Computed values

| Formula | Space group | Theory | Interband ε2 (3 eV) | Interband ε2 (5 eV) |
|---|---|---|---|---|
| Sc4Ag3Ga | P4/mmm | r2SCAN meta-GGA | 9.1 | 8.0 |